DFT results

r2SCAN+rVV10 predicts that the (10-2) face of In4GaN5 in P21 has a surface energy of 1.69 J/m².
r2SCAN+U gives SrCu2O4 in Fmmm (temperature: 300) a lattice thermal conductivity in its best direction at 300 K by the Boltzmann equation in r2SCAN+U of 30.73 W/(m K), a mean lattice thermal conductivity with one isotope of each element at 300 K by the Boltzmann equation in r2SCAN+U of 14.00 W/(m K), a share of the heat-carrying phonons' scattering that is by four-phonon collisions at 300 K by the Boltzmann equation in r2SCAN+U of 9.0 %, a free path beyond which half of the heat is carried at 300 K by the Boltzmann equation in r2SCAN+U of 20.5 nm, a lattice thermal conductivity along a at 300 K by the Boltzmann equation in r2SCAN+U of 4.83 W/(m K) and a lattice thermal conductivity along b at 300 K by the Boltzmann equation in r2SCAN+U of 5.90 W/(m K).
HSE06 hybrid DFT gives SiCO4 in I-4 a calculated band gap of 8.99 eV.
r2SCAN, from the optical spectrum predicts that Li16Cu5Al11 in P-4m2 has a plasma energy of the free electrons of 6.05 eV.
Boltzmann equation in r2SCAN predicts that CaTiTa3V2Co2Ru4Sb7 in R3m (temperature: 300) has a mean lattice thermal conductivity at 300 K by the Boltzmann equation in r2SCAN of 6.89 W/(m K), a lattice thermal conductivity in its worst direction at 300 K by the Boltzmann equation in r2SCAN of 2.76 W/(m K), a ratio of the best direction's lattice thermal conductivity to the worst's at 300 K by the Boltzmann equation in r2SCAN of 3.24, a mean width of the phonons, as a share of their frequency, at 300 K by the Boltzmann equation in r2SCAN of 0.62 % and a share of the lattice thermal conductivity that is tunnelling between modes at 300 K by the Boltzmann equation in r2SCAN of 2.62 %.
r2SCAN meta-GGA gives GaAl in P-3m1 a net magnetic moment of 0.00 μB per atom.
strained cells' levels (r2SCAN, without spin-orbit coupling) predicts that AgCu3O2 in R-3m (temperature: 600, bands: hse06, carriers: electrons, doping: 19) has an electrons' deformation potential of 4.2 eV.
r2SCAN meta-GGA predicts that PbScS3 in R-3 has a calculated band gap of 0.41 eV.
r2SCAN meta-GGA predicts that the (010) surface of ZrNb5C5 in C2/m has a surface energy of 1.77 J/m².
HSE06 hybrid DFT predicts that Ca2Bi2TiTa2O12 in P1 has a calculated band gap of 3.89 eV.
r2SCAN meta-GGA predicts that the (001) face of CaPt3O6 in Cmmm (remark: may be polar) has a surface energy of 1.55 J/m².
r2SCAN meta-GGA predicts that Na3As in P63/mmc has a density of 2.42 g/cm³, an energy above competing phases of -243 meV/atom and a cohesive energy of 2.08 eV/atom. Experimentally, it has a density of 2.328 g/cm³ (hexagonal).
r2SCAN meta-GGA predicts that TlAlO3 in P63/mmc has a density of 7.98 g/cm³, an energy above competing phases of 93 meV/atom and a cohesive energy of 4.79 eV/atom.
r2SCAN, from the optical spectrum gives CuZnS2 in R3m a plasma energy of the free electrons of 3.67 eV.
r2SCAN+rVV10, from the optical spectrum gives Sb2Te in P-3m1 a plasma energy of the free electrons of 4.20 eV.
r2SCAN+DMFT at 600 K with a fixed double counting predicts that Sc2FeCu in Fm-3m (double counting: fixed, bands: r2scan, kelvin: 600, wavelength: 5000) has a paramagnet's gap in DMFT's optics of 0.0 eV, a reflectance at 5000 nm by DMFT of 93 %, an absorption coefficient at 5000 nm by DMFT of 38.6 per μm, a weight of the conductivity under 0.5 eV by DMFT, as a share of the bands' of 95 %, a solar absorptance of a flat surface by DMFT of 40 % and a daylight transmittance of a metal's 10 nm film by DMFT of 29 %.